Computed values

When the product complex of the gas-phase protolysis Ta((CH3)3CN)(N(CH3)2)3 + CH3OH → Ta((CH3)3CN)(N(CH3)2)2(CH3O) + HN(CH3)2 (singlet) is calculated with ωB97X-D3(BJ), the Ta-N distance (bond that the reaction breaks) is 2.40 Å, the Ta-N Mayer bond order (bond that the reaction breaks) is 0.34, the H-O distance (bond that the reaction breaks) is 2.50 Å, the H-O Mayer bond order (bond that the reaction breaks) is 0.00, the Ta-O distance (bond that the reaction forms) is 1.99 Å and the Ta-O Mayer bond order (bond that the reaction forms) is 0.91.